Formula & Symmetry & observed & Functional & Theoretical density [g/cm³] & Mean nearest-neighbour (NN) spacing [Å] & a [Å] & c-axis length [Å] & Average distance d$_{avg}$ from Ca to the 3 nearest atoms [Å] \\
\hline
hexagonal HCaOCl & P6$_3$mc, no. 186 & a = 3.86, c = 9.9 Å (Cd(OH)Cl type (C27)) & r2SCAN & 2.415 & 1.737 & 3.872 & 9.804 & 2.332 \\